Simulation summary

[r2SCAN] monoclinic Sr5Ga6O14 [P21/c, no. 14]: rms displacement along one axis at 298 K (Sr) = 0.098 Å, rms displacement along one axis at 298 K (Ga) = 0.076 Å, rms displacement along one axis at 298 K (O) = 0.097 Å
[r2SCAN+rVV10] orthorhombic CsRb3Se2 [Pmc21, no. 26]: vibrational free energy (50 K) = 11 meV/atom, vibrational free energy (100 K) = 0.0 meV/atom, vibrational free energy (200 K) = -37 meV/atom, vibrational free energy (298 K) = -87 meV/atom, vibrational free energy (600 K) = -283 meV/atom, vibrational free energy (1000 K) = -605 meV/atom
[HSE06+SOC] orthorhombic Cu3PS4 [Pmn21, no. 31], positive charge carriers (holes): highest power factor over relaxation time (with a coefficient of at least 100 microvolt per K, 300 K) = 8.9 ×10¹⁰ W/(m K² s)
[r2SCAN] monoclinic Ni3PdSi4 [P21/m, no. 11]: electron phonon coupling lambda = 0.29, three lowest branches share of lambda = 18 %, superconducting temperature = 0.00 K, superconducting temperature anisotropic = 0.00 K, Sommerfeld coefficient with phonon enhancement = 6.4 mJ/(K² mol of formula units), states of both spins at Fermi level = 0.27 per eV per atom
[r2SCAN+U] LiGdMnO3 [Cmcm] (remark: has imaginary modes): most imaginary phonon frequency = -207 cm-1
[r2SCAN] orthorhombic Gd3SbO7 [Cmcm, no. 63]: rms displacement along one axis at 298 K (Gd) = 0.074 Å, rms displacement along one axis at 298 K (Sb) = 0.051 Å, rms displacement along one axis at 298 K (O) = 0.085 Å
[r2SCAN] hexagonal LaNiP [P63/mmc, no. 194]: nearest neighbours (Ni–P) = 2.32 Å, nearest neighbours (La–Ni) = 3.09 Å, nearest neighbours (La–P) = 3.10 Å
[r2SCAN+SOC] orthorhombic IO2F [P212121, no. 19], n-type carriers: Seebeck coefficient at 300 K (doping 1e+18 per cm³) = -540 μV/K, Seebeck coefficient at 300 K (doping 1e+19 per cm³) = -342 μV/K, Seebeck coefficient at 300 K (doping 1e+20 per cm³) = -148 μV/K, Seebeck coefficient at 300 K (doping 1e+21 per cm³) = -35 μV/K
[r2SCAN] Sr3TiO5 [I4/mcm]: nearest neighbours (Ti–O) = 1.80 Å, nearest neighbours (Sr–O) = 2.45 Å
[r2SCAN+U] Ba3Bi2FeO9 [P-3m1], at 300 K (remark: metallic, and in good metals electrons carry most of the heat; the lattice part leaves out scattering by electrons, so may be too high): lattice thermal conductivity within one 100 nm grain (a) = 2.2 W/(m K), lattice thermal conductivity within one 100 nm grain (b) = 2.2 W/(m K), lattice thermal conductivity within one 100 nm grain (c) = 1.9 W/(m K)
[r2SCAN+U] monoclinic Mn(SO4)F [C2/c, no. 15]: energy of formation = -1.9 eV/atom
[r2SCAN] orthorhombic MgMnHfSe4 [Imma, no. 74]: highest phonon frequency = 313 cm-1, highest longitudinal phonon frequency at gamma = 312 cm-1, mean phonon frequency = 146 cm-1, Debye temperature of the mean phonon frequency = 280 K, widest phonon gap = 0 cm-1, zero point energy = 27.1 meV/atom
[r2SCAN] hexagonal GaTi4N3 [P63/mmc, no. 194]: highest mode slope = 3.7 cm-1/GPa, highest mode Gruneisen parameter = 1.32, least Gruneisen parameter of modes from 50 cm-1 = 1.23, bulk modulus = 216 GPa
[r2SCAN] Y2O2(O2) [C2/m]: electronic permittivity = 3.88, ionic permittivity = 7.73, refractive index = 1.97, birefringence = 0.140, reflectance below the gap = 0.107, electronic polarisability = 9.03 Å³ per formula unit
[PBEsol] hexagonal YFeCo3B [P6/mmm, no. 191]: phonon-limited resistivity at 300 K = 140 μΩ cm
[r2SCAN+U] mullite-type NdMn2O5: mean on site force constant (Nd) = 229 N/m, mean on site force constant (Mn) = 388 N/m, mean on site force constant (O) = 212 N/m